DD-r²SCAN gives a boron interstitial (B(i)) in alpha-quartz SiO2 (N↑ − N↓ equivalent to 1 μB at q = 0 and 0 μB at q = -1, higher-lying local minimum at q = 0) (remark: one charge is never the lowest (negative U); one vibration describes it poorly; such barriers missed their lab check, and real ones can be far lower) a Marcus capture barrier (hole capture at charge -1) of 2.26 eV.
HSE gives a complex of gold on a lattice site and an oxygen interstitial (Au(Si)–O(i)) in Si (N↑ − N↓ equivalent to 0 μB at q = +1 and 1 μB at q = 0) (remark: such barriers missed their lab check, and real ones can be far lower) a Marcus capture barrier (electron capture at charge +1) of 1.42 eV, a classical capture barrier from the configuration-coordinate curves (hole capture at charge 0) of 0.11 eV and a Marcus capture barrier (hole capture at charge 0) of 0.08 eV.
r²SCAN predicts that a titanium dopant on a gallium site (TiGa) in monoclinic Ga2O3 (Ga site with 6 O ligands, mean bond length 2.00 Å, net spin moment 0 μB when the charge is +1 and 1 μB when it is 0) (remark: the host also self-traps holes; from an extrapolated curve; such barriers missed their lab check, and real ones can be far lower) has a Marcus capture barrier (hole capture at charge 0) of 1.31 eV.
HSE predicts that a complex of the gallium vacancy and a fluorine interstitial (V(Ga)–F(i)) in GaN (N↑ − N↓ equivalent to 0 μB at q = -2 and 1 μB at q = -3) (remark: a lower electronic state was found; one charge is never the lowest (negative U); other motions may carry the capture; one vibration describes it poorly; from an extrapolated curve; such barriers missed their lab check, and real ones can be far lower) has a Marcus capture barrier (hole capture at charge -3) of 0.00 eV.